- Al₂Cd₃O₆ [R3m]: DFT (PBEsol) (remark: without LO-TO splitting) highest phonon wavenumber at q = 0 (without LO–TO splitting) 661 cm-1